HSE06 on r2SCAN geometries predicts that an H atom (neighbours Zn at 1.62 Å (which has 3 O), Zn at 1.71 Å (3 O); nearest O at 2.53 and 2.73 Å) at interstitial H (charge -1; as H on metal; nearest metals Zn at 1.6 Å, Zn at 1.7 Å, Zn at 2.5 Å, Zn at 3.0 Å and Ga at 3.0 Å) in amorphous ternary oxide containing gallium and zinc in a mole ratio of 1 to 5 (remark: such values missed their lab check, which had only other elements; a learned potential made the glass; usually not the lowest form at this charge; includes a lasting rearrangement of the glass) has a ²H quadrupole coupling C_Q (eQV_zz/h) of 0.062 MHz and an EFG tensor asymmetry of 0.51.
DD-PBE0 on HSE06 geometries gives a Se substitutional paired with a Zn substitutional in silicon (charge +1, spin 1/2, about Cs symmetry, nucleus: Se with 3 Si at 2.44 to 2.45 Å and 1 Zn at 2.62 Å, part of the defect, 3.99 Å from the atom with the most spin) (remark: probably depends on the cell's size) a net unpaired spin inside the atomic Voronoi polyhedron of 0.005 electrons.